Computed values

PBEsol+DMFT predicts that the (10-10) facet of hexagonal Ca6NiSb2 [P-62m, hexagonal] (7.1 Å film) has a largest lasting magnetic moment of any d shell in the paramagnetic regime of 0.033 Bohr magnetons, a largest equal-time local magnetic moment of any d shell of 0.868 Bohr magnetons and a mass enhancement factor of 1.025. PBEsol+DMFT predicts that Ru incorporated on the Y sublattice in rock-salt yttrium nitride (6.25% Ru) has a largest lasting magnetic moment of any d shell in the paramagnetic regime of 0.793 Bohr magnetons and a largest equal-time local magnetic moment of any d shell of 1.577 Bohr magnetons. PBEsol+DMFT predicts that 413 MAX phase Ti4AlN3 has a largest lasting magnetic moment of any d shell in the paramagnetic regime of 0.089 Bohr magnetons and a largest equal-time local magnetic moment of any d shell of 1.536 Bohr magnetons. PBEsol+DMFT predicts that Sb substituting for Sn in A15 V3Sn [Pm-3n] (1 in 8) has a largest lasting magnetic moment of any d shell in the paramagnetic regime of 0.390 Bohr magnetons and a largest equal-time local magnetic moment of any d shell of 1.956 Bohr magnetons. PBEsol+DMFT gives cubic NbFe2In [Fm-3m, cubic] a largest lasting magnetic moment of any d shell in the paramagnetic regime of 0.279 Bohr magnetons, a largest equal-time local magnetic moment of any d shell of 1.783 Bohr magnetons and a mass enhancement factor of 1.685. PBEsol+DMFT gives tetragonal Fe4TiSi3 [P4/mmm, tetragonal] a largest lasting magnetic moment of any d shell in the paramagnetic regime of 0.057 Bohr magnetons and a largest equal-time local magnetic moment of any d shell of 1.586 Bohr magnetons. PBEsol+DMFT gives CrRh2Sn [I4/mmm] a largest lasting magnetic moment of any d shell in the paramagnetic regime of 3.289 Bohr magnetons and a largest equal-time local magnetic moment of any d shell of 3.570 Bohr magnetons. PBEsol+DMFT gives tetragonal dimolybdenum phosphide [I4/mcm, tetragonal] a largest lasting magnetic moment of any d shell in the paramagnetic regime of 0.125 Bohr magnetons, a largest equal-time local magnetic moment of any d shell of 1.758 Bohr magnetons and a mass enhancement factor of 1.126. PBEsol+DMFT predicts that the (100) facet of tetragonal ScRuCoP2 [I-4m2, tetragonal] (3.8 Å film) has a largest lasting magnetic moment of any d shell in the paramagnetic regime of 0.157 Bohr magnetons, a largest equal-time local magnetic moment of any d shell of 1.470 Bohr magnetons and a mass enhancement factor of 1.187. PBEsol+DMFT gives a neutral Mn vacancy defect in tetragonal CaMnNiP2 [I-4m2, tetragonal] (25-atom cell) a largest lasting magnetic moment of any d shell in the paramagnetic regime of 0.668 Bohr magnetons and a largest equal-time local magnetic moment of any d shell of 2.013 Bohr magnetons. PBEsol+DMFT gives tetragonal Fe2TlSe2 [I4/mmm, tetragonal] a largest lasting magnetic moment of any d shell in the paramagnetic regime of 2.374 Bohr magnetons and a largest equal-time local magnetic moment of any d shell of 2.662 Bohr magnetons. PBEsol+DMFT predicts that Ta incorporated on the vanadium sublattice in trigonal Hf2VN3 [P-3m1, trigonal] (1 in 4) has a largest lasting magnetic moment of any d shell in the paramagnetic regime of 1.475 Bohr magnetons and a largest equal-time local magnetic moment of any d shell of 2.186 Bohr magnetons. PBEsol+DMFT predicts that monoclinic Sc2CrMnCSi2 [Cm, monoclinic] has a largest lasting magnetic moment of any d shell in the paramagnetic regime of 0.473 Bohr magnetons, a largest equal-time local magnetic moment of any d shell of 1.969 Bohr magnetons and a mass enhancement factor of 1.359. PBEsol+DMFT predicts that tetragonal iron trigallide [P4_2/mnm, tetragonal] has a largest lasting magnetic moment of any d shell in the paramagnetic regime of 0.000 Bohr magnetons and a largest equal-time local magnetic moment of any d shell of 1.638 Bohr magnetons. PBEsol+DMFT gives tetragonal triiron aluminide [P4/mmm, tetragonal] a largest lasting magnetic moment of any d shell in the paramagnetic regime of 2.066 Bohr magnetons and a largest equal-time local magnetic moment of any d shell of 2.457 Bohr magnetons. PBEsol+DMFT predicts that a neutral Sr vacancy defect in cubic Sr2RuAlO6 [Fm-3m, cubic] (40-atom cell) (remark: not the ground state) has a largest lasting magnetic moment of any d shell in the paramagnetic regime of 1.766 Bohr magnetons and a largest equal-time local magnetic moment of any d shell of 2.303 Bohr magnetons.